DFT results

DFT (r2SCAN) predicts that Ta segregated to the coincidence interface between Cu(001) and TiN(001) (most stable site, one solute atom per 0.83 nm², matched at 13:9 surface cells, rotated by 33.7°, TiN strained by 1.5% and 1.5%) (remark: an idealized interface, with no sites tried inside the TiN) has a shortest Ta-N distance from the solute of 2.04 Å, a shortest Ta-Cu distance from the solute of 2.53 Å, a Bader charge of the Ta solute of 1.21 e and a Voronoi volume of the Ta solute of 13.5 Å³.